Calculations on YLuTa2S8 [P2/m] (2 + 2 superlattice) with HSE12s (remark: doubtful: differences from other cells or methods may come from unequal k-meshes, smearings or other settings) yield a calculated energy band gap of 0.97 eV.